Computed values

| Compound | Case | Method | d<sub>min</sub>(W-Ir) [Å] | Bader-analysis charge state of the tungsten solute (negative = electrons gained) [e] | Additional expansion perpendicular to the boundary plane vs. the clean boundary [Å] |
|---|---|---|---|---|---|
| W at the Σ5 (210)[001] symmetric tilt grain boundary in fcc Ir | substituting for Ir, 3.03 solute atoms per nm² | DFT (r2SCAN) | 2.59 | 1.35 | 0.02 |